Simulation summary

| Compound | Space group | System | lab value | Functional | Result |
|---|---|---|---|---|---|
| Lu4Zr3O12 | P-1 | - | - | hybrid DFT (HSE06) | theoretical minimum direct energy gap 5.96 eV; bandgap calculated with spin–orbit coupling (SOC) 5.82 eV |
| nickel oxyhydroxide | Cm | - | NiO(OH) (β): density = 4.62 g/cm³ (powder, X-ray diffraction) | r2SCAN+U | calculated density 4.64 g/cm³; decomposition energy (negative if stable) 41 meV atom⁻¹ |
| Rb2Mg3H8 | C2/m | - | - | DFT (r2SCAN) | mass of H2 liberated in step 1 per unit mass of starting material 0.80 % |
| MnK2Ge3O8 | R3m | - | - | hybrid DFT (HSE06) | magnetization M 0.00 μ_B/atom |
| Mn5O8 | C2/m | - | - | spin-polarised G₀W₀@HSE06 (with PBEsol+U's spin-orbit coupling added) | CBM spin splitting (G0W0+SOC, HSE06 starting point) 0.00 eV; HSE06+G0W0 band gap with spin-orbit coupling 2.83 eV; HSE06+G0W0+SOC energy of the lowest empty d level relative to the conduction band minimum 0.00 eV |
| La2CaSe4(211) surface | I-42d | - | - | DFT (r2SCAN) | E_surf 0.63 J m-2 |
| Li8La4TiNb7O28 | Cm | - | - | DFT (r2SCAN) | ΔE_f -3.02 eV/atom |
| ZnSO4 | F-43m | - | - | DFT (r2SCAN) | bulk modulus K 79 GPa |
| PdNi2Sc6 | Immm | - | - | DFT (r2SCAN) | average volume per atom 19.2 Å³/atom |
| chromium monosilicide | P213 | - | band gap = 0 eV (metallic, no gap) | DFT (PBEsol) | theoretical band gap E_g 0.00 eV |
| K2NiF4-type ZrBa2S4 | - | - | - | AFQMC on cohesion (with the RPA's size correction) | auxiliary-field QMC cohesive energy E_coh 5.31 eV/atom; proportion of the cohesion energy arising from correlation effects 31 % |
| MnCo | Pm-3m | (210) surface | - | DFT (r2SCAN) | E_vac − E_F 4.04 eV |
| Pd2SrAs2 | I4/mmm | - | - | r2SCAN+rVV10 | magnetization M 0.00 μ_B/atom |
| LaRu5 | P6/mmm | - | - | DFT (r2SCAN) | calculated density 10.18 g/cm³; energy of cohesion 5.73 eV/atom; electronic DOS g(E_F) 0.961 per eV per atom |
| Fe3Ir13 | Amm2 | - | - | r2SCAN+DMFT at 600 K with a fixed double counting, paramagnetic | band gap of the paramagnetic state from DMFT 0.0 eV; largest equal-time local moment along one axis in DMFT 2.20 μB; largest PM-state long-lived site magnetic moment along one axis calculated with DMFT 1.23 μB |
| LiK2Sb | Cmcm | - | - | diffusion Monte Carlo on cohesion (with LDA's fixed nodes, against r2SCAN+rVV10) | diffusion Monte Carlo correction to the cohesive energy -0.09 eV/atom |
| InKO2(10-17) surface | R-3m | - | - | DFT (r2SCAN) | E_surf 0.71 J m-2 |
| NiZr3O | Cmcm | - | - | DFT (PBEsol) | bulk modulus K 166 GPa |
| potassium tetraselenotungstate(010) surface | Pnma | - | - | r2SCAN+rVV10 | E_surf 0.23 J m-2 |
| RhBa3 | Immm | - | - | DFT (r2SCAN) | bulk modulus K 12 GPa |
| MoVZr | Imma | - | - | DFT (r2SCAN) | calculated density 7.59 g/cm³; decomposition energy (negative if stable) -8 meV atom⁻¹; energy of cohesion 5.43 eV/atom; electronic DOS g(E_F) 0.96 per eV per atom |
| RhNi3 | P63/mmc | - | - | DFT (r2SCAN) | average volume per atom 11.5 Å³/atom |
| Pd3Mn2 | I4/mmm | - | Pd3Mn2 (phase not stated): ordered moment = 4.3 μB (for Mn, neutron diffraction) | DFT (r2SCAN) | maximum local magnetic moment 4.09 μB; magnetization 0.00 T; absolute DOS spin polarization at E_F 0.00 %; ferromagnetic stabilization energy relative to the lowest competing magnetic order -149 meV per magnetic atom |
| monoclinic sodium nickel oxide | - | - | - | DFT (r2SCAN) | ΔE_f -1.42 eV/atom |